First-principles data

dehydrated a-SiO2 (strained, exposed Si sites, 1.4 free OH nm⁻²), surface O atom (bonded to H and Si, and to Al of the adsorbate; level with the adsorbate-free surface's top heavy atom) beside intact adsorbed AlEt3, adsorbed at a surface density of 0.69 × 10¹⁴ per cm² by PBEsol ΔSCF on r²SCAN+rVV10 geometries (remark: its lab check passed, but had no case like this; one small patch, and a learned potential made the glass; the surface is metastable, as it has a lower form; at best metastable, as a reacted form is lower) → core-level O 1s binding energy (from the vacuum level of the adsorbate-free surface, calibrated to one measured line) 539.49 eV, core-level O 1s binding-energy shift (relative to the substrate's own line) 1.31 eV
InAlP2 (space group P-4m2, #115), argon interstitial (Ar_i), under the most favourable growth conditions for the dopant, Δμ_Ar = 0 eV relative to the elemental phase by r²SCAN with HSE06 band edges (remark: a lower state may be missing; an unsure finite-size correction; not checked against measurements) → formation energy with Fermi level at valence band top (charge +4) 4.56 eV
interstitial O near the interface of amorphous Al2O3 on amorphous SiO2, 0.5 Å into the amorphous Al2O3 from interface 2, bonded to 1 O + 1 Si at charge +1, bonded to 1 Al + 1 Si at charge -2 by HISS (remark: one site in one model; not converged with the cell's size; the same calculation in HSE06 missed its lab check) → transition level above valence band of amorphous Al2O3 (+1/0) 1.73 eV
RuAl (space group Pm-3m, #221), random substitution of aluminum by ruthenium, 12% of Al sites or 6.1 defects per 100 total sites, initial magnetic moments parallel by r²SCAN on PBEsol geometries (remark: this functional tends to overestimate metals' moments) → density of states at the Fermi level 0.67 states/(eV atom)
Ru2Al3 (space group I4/mmm, #139), vacancy-mediated migration of tin, Sn substituting for Ru together with an Ru vacancy as the initial state, whose lowest-energy solute-vacancy complex places Sn on an Al site by PBEsol on r²SCAN geometries (remark: not checked against measurements; an upper bound; activation energies built on it missed their lab check) → migration barrier (within the (001) plane) 3.57 eV, upper bound on the migration barrier (in all three dimensions) 6.50 eV, top of the highest hop in which the guest moves (above the lowest guest-vacancy pair) 2.56 eV
amorphous In-Ga-O with In:Ga = 2:1, O atom (bonded to 3 In; 2.72 Å from the defect) at interstitial H (charge +1; as a hydroxyl; nearest metals Ga at 2.4 Å, In at 2.6 Å, Ga at 2.7 Å, In at 2.7 Å and Ga at 2.8 Å) by r²SCAN (remark: such values missed their lab check; a learned potential made the glass) → quadrupole coupling C_Q of ¹⁷O 2.51 MHz, field-gradient asymmetry η 0.52
reaction Mo((CH3)3CN)2Cl2* → Mo((CH3)3CN)2Cl* + Cl* on Mo(110) precovered with 9.1 NH per nm², surface cell area 1.75 nm² by harmonic transition-state theory on rev-vdW-DF2 (remark: this method missed its lab check on clean surfaces' barriers; the layer has a lower arrangement that the search missed; the barrier may be far too high, as the path may not begin at the reactant's lowest pose; no saddle was found on the path; may be too fast, as any rise to the separated fragments isn't counted) → log10 of the reaction probability per collision from the gas (300 °C, if the layer doesn't block it) 0.0
interstitial Ag in amorphous La2Si2O7, charge state +1, averaged over cells by PBEsol on r²SCAN geometries (remark: not checked against measurements; a learned potential made the glass) → barrier to migrate 10 Å from its lowest site 1.63 eV